crystal	symmetry	functional	remark	energy of mixing from TiCo and AlCo in the Pm-3m structure [meV/atom]
Ti3AlCo4	Im-3m	r²SCAN	doubtful	-25.14
TiAlCo₂	P4/mmm	r²SCAN+SOC	doubtful	-44.37